rev-vdW-DF2 predicts that the band of the antisymmetric Sn-N stretch of N bonded to two C and Sn (mixed with the skeletal bend at N bonded to two C and Sn; 2 modes per cell) at the reacting site after the step O-SiMe3* + Sn(NMe2)4 → O-Sn(NMe2)3* + SiMe3(NMe2) (earlier: SiMe3(NMe2) binds at O-H and loses NMe2 as HNMe2) on α-cristobalite SiO2(101) slab bearing 4.9 single silanols (≡Si-OH) per square nanometer of surface (1.6 nm² cell) (remark: not checked against measurements; the product may have lower forms) has an infrared intensity per cell for polarization perpendicular to the surface of 5.1 km/mol.